DFT results

Crystal; Space group; Theory; Remark; Result
TlTbP2Se6; P21; r2SCAN+rVV10; 4f levels left out; "convex hull distance ΔE_hull 0.0 meV atom⁻¹; mass density 5.76 g cm⁻³; formation energy E_f calculated with spin–orbit coupling (SOC) -0.753 eV/atom"
BaYCuCoO5; No. 129; r2SCAN+U; -; enthalpy of formation -2.31 eV/atom